Computed values

HSE06 gives the tetragonal Tl2SeCl2Br4 (101) surface (space group I4/m, #87) (film thickness 11.6 Å) a computed min. direct gap of 2.793 eV.
optPBE-vdW predicts that Sc substituting for Pd (site 2 of 2) in TiAl3-type Pd3In (space group I4/mmm) (1 in 24) has an average DOS within approximately ±0.4 eV of the Fermi level of 0.436 states/eV per atom.
PBEsol gives the (010) surface of orthorhombic zirconium tantalum carbide (ZrTaC2) (space group Pmmn, #59) (film thickness 4.6 Å) an average DOS within approximately ±0.2 eV of the Fermi level of 0.402 states/eV per atom.
vdW-DF-cx gives a Ru_Zr center in tetragonal ZrO2 (1 out of 16) a total spin moment per cell of 2 μ_B and a largest local magnetic moment (spin contribution) of 1.361 μ_B.
PET-OMat-S (machine-learned potential) gives tetragonal AlB2N2P (space group I-4m2, #119) a formation energy from the elements of -0.6 eV per atom.
r²SCAN predicts that a Cu_W center in orthorhombic barium tungsten oxide (Ba2WO5) (space group Pnma, #62) (1 out of 4) has a cell length a of 7.398 Å, a unit cell dimension b of 5.700 Å, a c lattice constant of 11.53 Å, an average of the 6 shortest interatomic distances from the doping site of 1.898 Å and a volumetric strain based on volume per atom of -1.003 %.
vdW-DF-cx predicts that the rhombohedral La-Ir-Ag compound La2IrAg (11-20) surface (space group R-3m, #166) (film thickness 8.4 Å) has a surface energy of 1.2 J/m2.
BEEF-vdW gives the (001) surface of orthorhombic platinum copper arsenide (Pt6Cu5As) (space group Immm, #71) (film thickness 11.8 Å) an average DOS within approximately ±0.2 eV of the Fermi level of 0.503 states/eV per atom.
LDA predicts that B2 RuAl (remark: doubtful) has a reflectivity R(λ = 589 nm) of 28.08 %, a n at 589 nm of 1.665 and a k at 589 nm of 1.469.
PET-OMat-S+D3(BJ) (machine-learned potential) gives Ca substituting for La in Sr2LaTaO6 (space group P21/c) (1 in 4) a substitution energy of 2.0 eV.
r²SCAN predicts that a Sn_Al center in trigonal strontium aluminum silicide (SrAlSi2) (space group P-3m1, #164) (12.5% Sn doping) has an average DOS within approximately ±0.4 eV of the Fermi level of 0.182 states/eV per atom.
PBEsol gives the rhombohedral Ba2Pt6GeAs (11-20) surface (space group R-3m, #166) (film thickness 10.0 Å) a surface energy of 1.0 J/m2.
WC predicts that a P_N center (site 2 of 8) in trigonal tungsten molybdenum chromium nitride (W2Mo5CrN8) (space group P3m1, #156) (12.5% P doping) has an average DOS within approximately ±0.4 eV of the Fermi level of 0.473 states/eV per atom.
r²SCAN gives tetragonal Zr-Nb-Mo compound ZrNb5Mo10 (space group I-42m, #121) (dopants close together) an average DOS within approximately ±0.4 eV of the Fermi level of 0.612 states/eV per atom and a pair interaction energy E_int (negative values indicate attraction) of -0.004 eV.
r²SCAN predicts that the (110) surface of tetragonal potassium tantalum nitride (KTaN2) (space group I-42d, #122) (film thickness 8.2 Å) has an E_vac − E_CBM of 2.4 eV.
PBEsol predicts that a neutral Ir vacancy in IrCuAl6 (space group P4/mmm) (32-atom cell) has an average DOS within approximately ±0.4 eV of the Fermi level of 0.367 states/eV per atom.